compound  space group  method  remark  energy relative to the P-6m2 phase [meV/atom]
InGaN2  I-42d  MACE-MPA-0 (machine-learned potential)  -  -259.9
zinc-blende SiGe  -  GGA-PBEsol  -  -6.37
B2 TiCu  Pm-3m, #221  AM05  doubtful  -133.1
InS  Fm-3m, #225  SCAN  doubtful: it includes the strain energy of another functional's geometry  181.2